1. bare Rh(111), Si atom (in C3H9Si; bonded to 3 C, and to Rh of the surface) of the adsorbed product of the step SiMe3(NMe2) → SiMe3* + NMe2*, coverage 1.01 per nm²: r2SCAN+rVV10 (remark: the product may have lower forms) Si–C bond length 1.89 Å, d(Si–Rh_surf) 2.34 Å, Δz above the uppermost heavy atom of the adsorbate-free surface 2.4 Å